PET-OMat-S (machine-learned potential) gives Ni$_{3}$Pt$_{3}$FeMn (P$\bar{4}$m2) (remark: without LO-TO splitting) an ω$_{max}$(Γ) of 246 cm^-1. LDA gives AuMnP (P$\bar{6}$2m) a magnetization M of 1.04 μB/atom. MACE-MPA-0 (machine-learned potential) gives In$_{3}$Ag$_{5}$Cu$_{2}$ (Pm) ((001)-plane biaxial strain: +1.5%) an energy relative to the unstrained structure of 1.825 meV atom⁻¹ and a half-trace of the in-plane stress tensor (compression negative) of 1.002 GPa. r²SCAN gives Y$_{2}$Ge$_{2}$O$_{5}$ (P$\bar{3}$m1) a calculated E$_{g}$ of 0.87 eV. PBEsol gives cubic HfSrO$_{3}$ (Pm$\bar{3}$m) a mean electronic dielectric constant ε$_{∞}$ of 4.431, a direction-averaged n(0) of 2.105 and an extraordinary minus ordinary refractive index of 0.000. MACE-MPA-0 (machine-learned potential) gives Pt2MnGa (Fm-3m) (remark: doubtful: the cell is unstable against strain in DFT) an elastic tensor component C$_{11}$ of 147.0 GPa, an elastic tensor component C$_{12}$ of 206.7 GPa and an elastic tensor component C$_{44}$ of 65.56 GPa. PBE gives cubic perovskite ZrBaO$_{3}$ (3 GPa) a calculated E$_{g}$ of 3.22 eV. Experimentally, ZrBaO3 (cubic perovskite, Pm-3m) at ambient pressure has a band gap of 5.3 eV. MACE-MPA-0+D3(BJ) (machine-learned potential) predicts that Ga$_{3}$InSe$_{2}$S$_{2}$ (P3m1) (uniaxial strain ε = -3% along [1$\bar{1}$00]) (remark: without LO-TO splitting) has an ω$_{max}$(Γ) of 318 cm^-1. PBE+D3 gives In5Ga3Se5S3 (Pm) (+1% biaxial strain in the (001) plane) (remark: doubtful: the gap is so narrow that the bands may be inverted) a harmonic mean of the directional hole effective masses of 0.115 m_e. PBE predicts that NiCo$_{2}$VSi$_{2}$ (Pmc2$_{1}$) ((001)-plane biaxial strain: +1.6%) has an average DOS within approximately ±0.4 eV of the Fermi level of 0.927 states/eV per atom, a spin polarisation of the electronic states near the Fermi level of 15.40 %, a maximum local spin moment of 0.951 Bohr magnetons, an energy relative to the unstrained structure of 5.156 meV atom⁻¹ and a half-trace of the in-plane stress tensor (compression negative) of 4.184 GPa. r²SCAN predicts that TiHfPb$_{2}$O$_{6}$ (Fm$\bar{3}$m) has a harmonic mean of the directional hole effective masses of 0.477 m_e. PBEsol predicts that CoPd (P-6m2) (-1.5% uniaxial strain along [0001]) has a volume per atom of 12.7 Å³ per atom. PET-OMAD-S (machine-learned potential) predicts that TiN ((110)-plane biaxial strain: +1%) (remark: without LO-TO splitting) has an ω$_{max}$(Γ) of 530 cm^-1. PBE gives MoKS$_{2}$ (P$\bar{1}$) (uniaxial strain ε = -1% along [100]) an energy relative to the unstrained structure of 0.810 meV atom⁻¹ and a uniaxial normal stress (compression negative) of -1.305 GPa. PBE predicts that wurtzite GaP ((0001)-plane biaxial strain: -1.5%) has an ε(0) of 12.3. When unstrained GaP (F-43m) is measured, the static permittivity is 11.2 (300 K). PBE gives MnLiPO$_{4}$ (Pnma) ((001)-plane biaxial strain: +2.4%) a calculated E$_{g}$ of 2.21 eV.